[HSE06 on r²SCAN geometries] a-Ga-Zn-O (cation ratio Ga:Zn = 1:5), O atom (bonded to 1 Ga and 3 Zn at 1.93 to 2.13 Å), defect-free, quenched sample 2 (remark: such values missed their lab check; a learned potential made the glass): ¹⁷O NMR quadrupolar coupling parameter C_Q = -3.36 MHz
[PBEsol on rescaled r²SCAN geometries] Ti2N (P4_2/mnm, no. 136), interstitial oxygen atom (O_i), under 1 bar of O2, if no compound forms (remark: not checked against measurements; beyond the dilute limit, so only a formal value): log10 of the oxygen solubility (atoms per host atom) at 100 °C = 52.2, log10 of the oxygen solubility (atoms per host atom) at 400 °C = 26.8, log10 of the oxygen solubility (atoms per host atom) at 800 °C = 15.1
[rev-vdW-DF2] Ti(CH3CH(CH3)OH)(CH3CH(CH3)O)2N adsorbed on N/Ti-terminated TiN(100): q_ads (Bader) = -0.81 e, change in work function due to adsorption of one adsorbate per 1.34 nm² = -0.43 eV, highest unscaled harmonic adsorbate frequency ω_max = 3281 1/cm
[r²SCAN on HSE06 geometries] InGaZnO4 (P2/m, no. 10), lithium-vacancy pair (Li_Zn–V_O), Ga and Zn ordered in rows, charge 0, spin 1/2, on the O site with 3 In and 1 Zn at a mean 2.12 Å, about Cs symmetry, nucleus: O with 1 Zn at 2.03 Å and 3 In at 2.13 to 2.19 Å, 3.94 Å from the atom with the most spin (remark: this charge is never the stable one): ¹⁷O quadrupole coupling constant = 1.38 MHz, N↑ − N↓ in the atom's Voronoi cell = 0.073 electrons
[optB88-vdW//rev-vdW-DF2] dissociation of adsorbed HCO into adsorbed CH and O on O-precovered Mo(110) (10.7 O atoms per nm²), 1.12 nm² cell (remark: not checked against measurements; the layer has a lower arrangement that the search missed): reaction energy with each species adsorbed separately = -1.35 eV
[ωB97M-V/SMD//B3LYP-D4 with 12 explicit outer waters] conversion of [Hg(H2O)6]²⁺ to dissolved [Hg(C3H3O4)(OH)(H2O)2] in water with uptake of one C3H2O4²⁻ and loss of 3 H2O, ligand, in any protonation state: malonate (remark: this method missed its lab check; the method's mean absolute error on like measurements is 1.8 log units): log10 K_assoc at T = 25 °C = 2.2, ΔG°_rxn(25 °C) = -12.8 kJ/mol
[r²SCAN+rVV10] glassy HfSiO4, one triplet O2 molecule, at one cell's bottleneck, in a ring of 4 Hf, 2 Si and 6 O atoms, centred 1.99 Å from the nearest atom of the undisturbed glass, closest contact O to O 2.45 Å, at the transition state (remark: a learned potential made the glass; the search can miss sites where the gas takes an electron or reacts): highest harmonic frequency of the guest (host atoms fixed) = 1580 1/cm, 2nd highest harmonic frequency of the guest (host atoms fixed) = 290 1/cm, 3rd highest harmonic normal-mode frequency of the gas species with the glass network fixed = 260 1/cm, ω_harm of the guest (4th highest mode, fixed host) = 170 1/cm, ω_harm of the guest (5th highest mode, fixed host) = 130 1/cm
[r²SCAN + SOC + Boltzmann transport with a constant mean free path] IrTe2 (C2/m, no. 12), r2SCAN structure, axes b < c < a (remark: the same calculation in r2SCAN missed its lab check; so anisotropic that a polycrystal's value can lie far from the mean): Hall carrier concentration n_H at 295 K (from the magnitude of the mean R_H) = 1.48 ×10²² cm⁻³, Hall mobility per nm of mean free path at 295 K = 0.720 cm²/Vs
[r²SCAN+rVV10] a 6-atom Ni cluster on monolayer 1T-HfS2, unreacted with the surface (remark: this method missed its lab check; a larger cell may hold a lower, longer shape; rests on an intact structure that is metastable against reacting with the surface; the flat form isn't level): energy of the heaped or upright form less the flat-lying form = 0.85 eV
[PBEsol ΔSCF on r²SCAN+rVV10 geometries] amorphous HfO2 bearing 6.7 OH groups per square nanometer, C atom (bonded to 3 F and C; C-F 1.33 to 1.35 Å, C-C 1.54 Å) of intact adsorbed hexafluoroacetylacetone (enol), coverage 0.84 per nm² (remark: not checked against measurements; one small patch, and a learned potential made the glass; at best metastable, as a reacted form is lower; a bond of the surface opens): chemical shift of the carbon 1s binding energy relative to carbon bound to 3 F and C in Hhfac vapour, with its heavy neighbours 1.34, 1.34, 1.34 and 1.52 Å away = -2.01 eV
[ωB97M-V/SMD//B3LYP-D4] the aqueous cleavage of the Si-O bond of Si(OSiH3)2(SiH3)-OSiH3 (a cluster model of silicon's native oxide) by HF, 3 further explicit waters, etchant at 1 mol/L, associative path (remark: this method missed its lab check): ΔG‡ component at 25 °C from the electronic energy in vacuum = 41.2 kJ/mol, implicit solvation contribution to the free energy barrier at 25 °C = -48.0 kJ/mol, ZPE contribution to ΔG‡ at 25 °C = 4.0 kJ/mol, thermal enthalpy component of the free energy barrier at 25 °C = -3.4 kJ/mol, activation entropy term −TΔS‡ at 25 °C = 64.1 kJ/mol
[r²SCAN+rVV10] polar orthorhombic ZrO2 whose cation sites are 6.25% Gd and 3.12% Ge, with 1.56% of the O sites vacant to compensate, stress-free, one quasi-random Zr29Gd2GeO63 cell, single domain, axis 1 the long one and 3 along the polarization as counted from fluorite (remark: functionals disagree widely): frozen-ion piezoelectric stress coefficient e33 = 0.59 C/m², e33, ionic part = -1.78 C/m²
[r²SCAN on r²SCAN+rVV10 geometries] bare C54-TiSi2(001), C atom (in C6H7; bonded to H and 2 C, and to Ti of the surface; one of 4 alike) of reacted Pt(MeCp)Me3 (split into C3H9Pt (on Si and Ti) and C6H7 (on Ti)), coverage 0.64 per nm² (remark: the thin slab distorts; the surface is metastable, as it has a lower form; other products may be lower): Bader effective charge of carbon in the ground state = -0.18 e, Bader charge on C in the core-hole state, including the charge of the hole = -1.28 e, adsorbate Bader electron gain in the core-hole state (overstates charge transfer) = 0.67, difference between the highest and lowest initial-state C 1s shifts of like atoms = 0.13 eV
[ωB97M-V/SMD//B3LYP-D4] first saddle point on the reaction path for Al–Sb bond rupture by H3PO4 in water-solvated Al(OH)2(H2O)-SbH2 (cluster model for AlSb), 3 further explicit waters, etchant at 1 mol/L, a path on which the metal first binds the new group; at this point: Al-O forms: Wiberg bond order (WBO) of the aluminum–antimony bond to the leaving group = 0.93, IAO charge on the central Al atom = 1.22 e, IAO charge on the leaving Sb = -0.02 e, WBI(Al–O, forming) = 0.15
[r²SCAN+rVV10] 7 at.% F-doped silica glass (SiOF) modeled as Si36F8O68, one Ne atom, at one cell's lowest site, centred 3.19 Å from the nearest atom of the undisturbed glass, closest contact Ne to O 3.19 Å (remark: not checked against measurements; the glass is a bond-switching model): solution energy E_sol (gas-phase reference, negative = bound) = -0.15 eV, ΔZPE of dissolution = 0.01 eV
[TASK] an O vacancy with added S near the interface of amorphous SiO2 on amorphous InGaZnO4 (model 2), 6.6 Å into the amorphous InGaZnO4 from interface 1 (remark: one site in one model; the glass itself may hold the carrier; the same calculation in HSE06 missed its lab check): thermodynamic transition level ε(+2/0) relative to the valence band maximum of amorphous InGaZnO4 = 0.46 eV